Computed values

Q: What does OFR2 give for Cs2TaOI4Br [I4mm] (remark: doubtful)?
A: The hole eff. mass (directional harmonic avg.) is 0.755 mₑ.

Q: What does vdW-DF3-opt1 give for Rb2TeBr3Cl3 [Cm]?
A: The hole eff. mass (directional harmonic avg.) is 1.288 mₑ and the energy relative to the composition-weighted average of Rb2TeBr6 and Rb2TeCl6 in their I4/m forms is 6.008 meV atom⁻¹.

Q: What does r2SCAN give for Sc2GaAlN4 [P3m1]?
A: The hole eff. mass (directional harmonic avg.) is 3.549 mₑ.

Task: estimate the HSE06+D3(BJ) result for HfSn3S4Se4 [P3m1] (remark: doubtful).
Answer: hole eff. mass (directional harmonic avg.) 0.718 mₑ

Q: What does r2SCAN+D3(BJ) give for Na2YScSe3S [Pm]?
A: The hole eff. mass (directional harmonic avg.) is 0.474 mₑ.

Q: What does MS1 give for MgTiRhTl [F-43m]?
A: The hole eff. mass (directional harmonic avg.) is 0.759 mₑ.

Task: estimate the r2SCAN result for KRb3Li2Bi2 [Pm] (remark: doubtful).
Answer: hole eff. mass (directional harmonic avg.) 2.319 mₑ

Task: estimate the LDA result for MgP2O6 [C2/m].
Answer: hole eff. mass (directional harmonic avg.) 2.061 mₑ

Q: What does HISS give for Ba4Au2AsP [P2/m] (remark: doubtful)?
A: The hole eff. mass (directional harmonic avg.) is 1.135 mₑ.

Q: What does optPBE-vdW give for BiSb5O8S [P1]?
A: The hole eff. mass (directional harmonic avg.) is 1.255 mₑ.

Task: estimate the HSE06 result for CdIn2SnAs4 [I-42m].
Answer: hole eff. mass (directional harmonic avg.) 0.057 mₑ

Q: What does r2SCAN give for Ca2AuP [Fm-3m]?
A: The hole eff. mass (directional harmonic avg.) is 0.109 mₑ.

Q: What does r2SCAN give for Rb4HCl3 [Cmmm] (remark: doubtful)?
A: The hole eff. mass (directional harmonic avg.) is 5.459 mₑ.

Task: estimate the PBEsol+D3 result for ZnBeSi2As4 [I-4].
Answer: hole eff. mass (directional harmonic avg.) 0.205 mₑ

Task: estimate the PBEsol result for Ca2MgBiAs [Cmc21].
Answer: hole eff. mass (directional harmonic avg.) 0.213 mₑ, GH 27.07 GPa, aggregate Young's modulus Y (VRH) 66.50 GPa, isotropic Poisson ratio (VRH) 0.228 and speed of sound (longitudinal, polycrystalline) 4.019 km s⁻¹

Task: estimate the PBEsol result for CdSbO2I [P21/m].
Answer: hole eff. mass (directional harmonic avg.) 0.829 mₑ, GH 15.98 GPa, aggregate Young's modulus Y (VRH) 43.90 GPa, isotropic Poisson ratio (VRH) 0.374 and speed of sound (longitudinal, polycrystalline) 3.522 km s⁻¹

Q: What does optPBE-vdW give for ordered Al0.25In0.75S2 [Cm]?
A: The hole eff. mass (directional harmonic avg.) is 0.823 mₑ.

Q: What does r2SCAN give for Li2LaScTe4 [P2/m]?
A: The hole eff. mass (directional harmonic avg.) is 0.516 mₑ.

Q: What does PBEsol give for Ba2SnS4 [P21/m]?
A: The hole eff. mass (directional harmonic avg.) is 0.529 mₑ, the GH is 11.89 GPa, the aggregate Young's modulus Y (VRH) is 31.63 GPa, the maximum zone-centre vibrational frequency of the computational cell is 365.8 cm^-1, the isotropic Poisson ratio (VRH) is 0.330 and the speed of sound (longitudinal, polycrystalline) is 3.290 km s⁻¹.

Q: What does r2SCAN give for KInSe2 [I-4m2]?
A: The hole eff. mass (directional harmonic avg.) is 1.006 mₑ.

Task: estimate the SCAN result for InAl3AsSb3 [R3m].
Answer: hole eff. mass (directional harmonic avg.) 0.166 mₑ

Task: estimate the HLE17 result for CsRbGeBr2Cl2 [I4mm].
Answer: hole eff. mass (directional harmonic avg.) 0.273 mₑ

Q: What does r2SCAN give for Pb5SSe3Te [I4mm]?
A: The hole eff. mass (directional harmonic avg.) is 0.277 mₑ.

Task: estimate the SOGGA11 result for Na2LaBiSe4 [P2/m].
Answer: hole eff. mass (directional harmonic avg.) 0.558 mₑ